First-principles data

Crystal & Space group & Theory & Result \\
\hline
Ru$_{4}$MnBa$_{10}$O$_{20}$ & I4/mmm & r2SCAN+U & field gradient Vzz (Mn) -0.73 ×10²¹ V/m²; field gradient's asymmetry (Mn) 0.00; quadrupole coupling size (Mn) 5.82 MHz; highest NQR line (Mn) 1.75 MHz \\
LiPaAsO & P4/nmm & r2SCAN meta-GGA & field gradient Vzz (Li) -0.06 ×10²¹ V/m²; field gradient's asymmetry (Li) 0.00; quadrupole coupling size (Li) 0.060 MHz; highest NQR line (Li) 0.030 MHz; field gradient Vzz (As) 1.20 ×10²¹ V/m²; field gradient's asymmetry (As) 0.00 \\
CsIClF & R3m & r2SCAN+rVV10 & field gradient Vzz (F) 16.8 ×10²¹ V/m²; field gradient's asymmetry (F) 0.00 \\
GaTl$_{2}$CsF$_{6}$ & R-3m & r2SCAN meta-GGA & field gradient Vzz (Cs) -15.3 ×10²¹ V/m²; field gradient's asymmetry (Cs) 0.00; quadrupole coupling size (Cs) 1.27 MHz; highest NQR line (Cs) 0.271 MHz; field gradient Vzz (Tl) -1.43 ×10²¹ V/m²; field gradient's asymmetry (Tl) 0.00 \\